Simulation summary

Within r2SCAN+rVV10, hexafluorobutadiene adsorbed on bare NiAl(110) (coverage 1.08 per nm², intact) (remark: at best metastable, as a reacted form is lower in r2SCAN+rVV10) is found to have a nearest nonbonded approach of adsorbate F to surface Al of 3.29 Å.
The band of the symmetric N-H stretch of hydrogen-bonded NH2 bonded to Si (one mode per cell) at the reacting site after the step N-H* + Hf(NEtMe)4 → N-Hf(NEtMe)3* + HNEtMe on α-cristobalite SiO$_2$(101) surface with 4.9 NH$_2$/nm² (1.6 nm² cell) was studied in r2SCAN+rVV10 (remark: such values missed their lab check in r2SCAN+rVV10; one of several forms of this termination; the product may have lower forms; rough for a hydrogen-bonded group), where its fundamental frequency in the Morse oscillator model equals 3230 cm^-1.
The reaction Ru(EtCp)2 → C14H17Ru* + H* (by C-H scission; Ru(EtCp)2 = bis(ethylcyclopentadienyl)ruthenium) at a full inhibitor layer of 3-hexyne (bound by hexyne → C6H9* + ½ H2; 3.2 per nm²), less one molecule per cell, on pristine Ru(0001) (1.57 nm² cell) was studied in r2SCAN+rVV10 (remark: not checked against measurements), where its apparent activation energy relative to the separated reactants equals 0.17 eV, its activation energy E$_a$ referenced to the adsorbed state equals 0.94 eV, its TS energy on the inhibited surface relative to that on the uninhibited surface, each at its best site equals 2.47 eV and its E(adsorbed products) − E(separated reactants) equals -0.44 eV.
Within r2SCAN+rVV10, lanthanum- and fluorine-doped tetragonal Hf$_{0.5}$Zr$_{0.5}$O$_2$ (space group P42/nmc) with La on 3.12% of the cation sites and F on 1.56% of the anion sites (stress-free, one quasi-random Zr16Hf15LaO63F cell) is found to have an ECN(O) of 3.3, a d$_{mean}$(O), bond length of 2.149 Å, an ECN(F) of 2.8 and a d$_{mean}$(F), bond length of 2.204 Å.
gaseous PtOBr⁺ (triplet, cation of: bromooxoplatinum) was studied in B2GP-PLYP-D3(BJ)//ωB97X-D3(BJ), where its electronic energy difference E(quintet) − E(triplet) equals 0.94 eV.
the reaction SiCl* → Cl* + Si* on Mo(321) was studied in optB88-vdW//rev-vdW-DF2 (remark: the same calculation in rev-vdW-DF2 missed its lab check; the saddle is mainly another motion than the bond's breaking), where its reaction barrier measured from the adsorbed reactant equals 0.02 eV.
Within r2SCAN, an H atom (neighbours Zn at 1.69 Å (which has 3 O), In at 2.21 Å (5 O); nearest O at 2.69 and 2.71 Å) at an O vacancy holding one H (charge 0; as H on metal; the missing O was bonded to 1 In, 1 Ga and 1 Zn; nearest metals Zn at 1.8 Å, In at 2.4 Å, Ga at 2.8 Å, In at 3.2 Å and Zn at 3.4 Å) in low-density amorphous InGaZnO$_4$ (5.53 g/cm³) (remark: a learned potential made the glass; it may ionize in a larger cell; this form is never the stable one in HSE06) is found to have a spin-up minus spin-down s-electron count in the atomic PAW sphere of 0.008 electrons.
Within LAK on r2SCAN geometries, an O atom (bonded to 2 In, 1 Ga and 1 Zn at 1.83 to 2.35 Å) in non-crystalline In–Ga–Zn oxide with [In]:[Ga]:[Zn] = 4:2:3 (defect-free, quenched sample 3) (remark: such values missed their lab check; a learned potential made the glass) is found to have an electric quadrupole coupling constant C_Q of the O-17 nucleus of -2.14 MHz.
Within r2SCAN ΔSCF, an O atom (of a hydroxyl; neighbours Ga at 1.98 Å (which has 4 O), Zn at 2.04 Å (4 O), Zn at 2.05 Å (4 O); H at 0.974 Å; 0.97 Å from the defect) at an O vacancy holding two H (charge +2; as one H on metal and a hydroxyl; the missing O was bonded to 3 Ga; nearest metals Ga at 1.6 Å, Ga at 2.0 Å, Ga at 2.3 Å, Zn at 3.1 Å and Ga at 3.2 Å) in amorphous Ga-Zn-O with Ga:Zn = 2:1 (remark: a learned potential made the glass; without the cell's charged background, about 0.2 eV higher per unit of positive charge) is found to have an O 1s binding energy relative to the average for oxygen in the defect-free film of 2.00 eV.
Within detailed balance with unit sticking on r2SCAN+rVV10//rev-vdW-DF2, C2H4 adsorbed on Si-terminated C49-TiSi2(021) (axes a < c < b) (remark: the same calculation in rev-vdW-DF2 missed its lab check on binding energies) is found to have a log10 of the thermal desorption rate constant k$_{des}$ in s⁻¹ at 200 °C of 2.4, a log10 of the thermal desorption rate constant k$_{des}$ in s⁻¹ at 300 °C of 4.9 and a log10 of the thermal desorption rate constant k$_{des}$ in s⁻¹ at 400 °C of 6.6.
Within a collision-limit estimate on PBE0-D3(BJ), the gas-phase reaction S(OH)2 → S(OH) + OH (remark: not checked against measurements) is found to have a log10 k$_∞$ (s⁻¹), upper bound, 200 °C of -15.3, a log10 k$_∞$ (s⁻¹), upper bound, 300 °C of -9.5 and a log10 k$_∞$ (s⁻¹), upper bound, 400 °C of -5.4.
Within HSE06 on r2SCAN+rVV10 geometries, single-layer GeSe with the SnS-type structure (at +4% strain along the zigzag axis with the other axis held, relaxed from a polar start) (remark: not checked against measurements) is found to have a valence band maximum relative to the vacuum above (at 0.75 of the way from Γ to X) of -5.347 eV and a conduction band minimum relative to the vacuum above (at 0.78 of the way from Γ to X) of -3.264 eV.
Within r2SCAN ΔSCF, the $\mathrm{H_{i}}$–$\mathrm{H_{i}}$ pair in w-aluminium nitride (charge 0, atom: N with 4 Al at 1.87 to 1.92 Å, 2.1 Å from the defect) (remark: such values missed their lab check) is found to have an E$_B$(N 1s) − E$_B$(N 1s, perfect crystal) of -0.12 eV, a N 1s BE shift due to initial-state effects, relative to the perfect lattice of -0.08 eV and a final-state relaxation contribution to the N 1s BE shift from the perfect-lattice value of -0.04 eV.
Ti(HF)(NH)F$_3$* formation from Ti(NH$_2$)F$_4$* on N/Ti-terminated TiN(100) was studied in r2SCAN+rVV10//rev-vdW-DF2 (remark: the same calculation in rev-vdW-DF2 missed its lab check; no saddle, and the path may rise further), where its energy barrier of the proposed pathway from the adsorbed reactant equals 1.75 eV.
the gas-phase reaction CoCp(CO)2 + H2O → Co(OH)(CO)2 + CpH was studied in CCSD(T)//PBE0-D3(BJ) (remark: not checked against measurements; a ground state's spin is unsure; a large T1 diagnostic), where its reaction enthalpy change, ΔH$_{rxn}$ (298 K) equals 218.4 kJ/mol.
Within ωB97M-V//ωB97X-D3(BJ), gas-phase protolytic ligand exchange between WCl6 and (CH3)2NNH2 forming W(CH3N(CH3)NH)Cl5 and HCl (remark: this method missed its lab check on activation energies) is found to have an activation enthalpy at 298 K relative to the separated reactants on the singlet surface of 52.1 kJ/mol.
A Ga atom (bonded to 4 O; 3.57 Å from the defect) at interstitial H (charge -1; as H on metal; nearest metals Zn at 1.5 Å, Ga at 2.1 Å, In at 3.3 Å, Zn at 3.4 Å and Ga at 3.5 Å) in amorphous In-Ga-Zn oxide (In:Ga:Zn = 1:2:1) was studied in HSE06 on r2SCAN geometries (remark: such values missed their lab check; a learned potential made the glass; usually not the lowest form at this charge; includes a lasting rearrangement of the glass), where its ⁷¹Ga quadrupolar coupling constant C_Q equals -27.2 MHz.
Within transition-state theory on CCSD(T)//PBE0-D3(BJ), the gas-phase reaction SiMe2(NMe2)2 → SiHMe2(NMe2) + MeN=CH2 (remark: not checked against measurements) is found to have a log10[k∞(200 °C)/s⁻¹] of -23.8, a log10[k∞(300 °C)/s⁻¹] of -17.3 and a log10[k∞(400 °C)/s⁻¹] of -12.8.
Within rev-vdW-DF2, the band of the bend of OH bonded to two Hf (the 2nd highest in wavenumber of 4 such; one mode per cell) at the reacting site before the step (O)2HfCl2* + H2O → (O)2HfCl(OH)* + HCl (earlier: HfCl4 binds at O-H and loses Cl as HCl, then the grafted group loses Cl as HCl to another O-H) on OH-covered monoclinic HfO$_2$(-111) (2.3 terminal OH nm⁻², 2.3 bridging OH nm⁻²) (1.3 nm² cell) (remark: not checked against measurements) is found to have an absolute IR intensity A per cell (E-field perpendicular to the surface) of 4.9 km/mol.
gaseous CF2CO was studied in ωB97M-V//ωB97X-D3(BJ) (remark: not checked against measurements), where its EA_ad (rearranged anion structure) equals 1.33 eV.
Within transition-state theory on CCSD(T)//PBE0-D3(BJ), the gas-phase reaction Zr(NHMe)(OMe)3 → ZrH(OMe)3 + HN=CH2 (remark: not checked against measurements; the saddle lies below the separated products) is found to have a log10[k∞(200 °C)/s⁻¹] of -6.8, a log10[k∞(300 °C)/s⁻¹] of -3.4 and a log10[k∞(400 °C)/s⁻¹] of -0.9.
Within HSE06 on r2SCAN geometries, an O atom (bonded to 1 In and 3 Zn; 3.91 Å from the defect) at an O vacancy (charge +2; the missing O was bonded to 2 In and 2 Zn; nearest metals In at 1.6 Å, Zn at 2.8 Å, In at 2.8 Å, Zn at 3.2 Å and Zn at 3.2 Å) in amorphous In-Zn-O with In:Zn = 1:3 (remark: such values missed their lab check; a learned potential made the glass; includes a lasting rearrangement of the glass) is found to have an electric quadrupole coupling constant C_Q of the O-17 nucleus of -1.62 MHz.
$\mathrm{Pt_{i}}$ in 2H-tungsten(IV) selenide (with the pure elements as reservoirs) was studied in r2SCAN+rVV10 with HSE06 band edges (remark: a lower state may be missing; not checked against measurements), where its E$_{form}$ (E$_F$ at midgap) equals 2.26 eV and its favoured charge state with the Fermi energy at the middle of the band gap equals 0.00 e.
the gas-phase reaction Ru(EtCp)(dmpd) + C6H5OH → Ru(OC6H5)(dmpd) + EtCpH (second reactant: a molecular model of a phenolic hydroxyl; surface modeled: an oxidised carbon mask, or a resist; EtCpH: 1-ethylcyclopentadiene, dmpd: 2,4-dimethylpentadienyl) was studied in ωB97M-V//ωB97X-D3(BJ) (remark: not checked against measurements), where its enthalpy change from reactants to products at 298 K equals 206.2 kJ/mol, its reaction Gibbs energy Δ$_r$G at 100 °C and 1 bar equals 196.2 kJ/mol, its reaction Gibbs energy Δ$_r$G at 200 °C and 1 bar equals 194.4 kJ/mol, its reaction Gibbs energy Δ$_r$G at 300 °C and 1 bar equals 192.8 kJ/mol and its reaction Gibbs energy Δ$_r$G at 400 °C and 1 bar equals 191.4 kJ/mol.